Calculated properties

Q: What does r²SCAN+rVV10 give for a surface Ir atom (bonded to 9 Ir, and to F of the adsorbate; level with the adsorbate-free surface's top heavy atom; one of 3 alike) beside intact adsorbed MoF6 on clean Ir(111) surface (θ = 0.98 nm⁻²) (remark: partly dissociated, with a bond stretched by over 18%)?
A: The shortest Ir–Ir bond length is 2.66 Å, the d$_{max}$(Ir–Ir) is 2.76 Å and the substrate–adsorbate bond distance d(Ir–F) is 2.10 Å.

Task: estimate the r²SCAN+rVV10 result for 3-hexyne adsorbed on hydroxylated anatase TiO2(001), with 4.7 terminal OH per nm² (not dissociated, surface concentration 0.78E14 cm-2) (remark: the real surface's reconstruction is left out).
Answer: deformation energy of the surface 0.04 eV, molecular deformation energy on adsorption 0.00 eV, interaction energy between the deformed adsorbate and the deformed surface -0.78 eV and nonlocal dispersion contribution to the adsorption energy -0.32 eV

Task: estimate the r2SCAN result for an O atom (bonded to 2 Ga and 2 Zn; 2.49 Å from the defect) at an O vacancy holding one H (charge -1; as H on metal; the missing O was bonded to 2 Ga and 1 Zn; nearest metals Ga at 1.6 Å, Zn at 1.7 Å, Ga at 2.1 Å, Ga at 3.1 Å and Zn at 3.5 Å) in a-InGaZnO$_{4}$ obtained at a quenching rate of 3 K ps⁻¹ (remark: such values missed their lab check; a learned potential made the glass; it may ionize in a larger cell; metals trap two of the electrons, and in HSE06 such forms are almost never as stable as charge +1).
Answer: ¹⁷O quadrupole coupling C_Q (eQV_zz/h) 3.68 MHz and electric-field-gradient (EFG) asymmetry η 0.56

Q: What does r²SCAN+rVV10 give for OH on chlorinated monoclinic HfO$_{2}$($\bar{1}$11) with 2.3 terminal and 6.9 bridging Cl per nm² (not dissociated, surface concentration 0.76E14 cm-2) (remark: a bond of the surface opens)?
A: The minimum O-Hf distance between adsorbate O and surface Hf is 2.11 Å, the d$_{min}$(H···Cl) for O-H···Cl hydrogen bonds donated by the adsorbate is 2.16 Å and the maximum adsorption-induced O–H bond length change is 0.017 Å.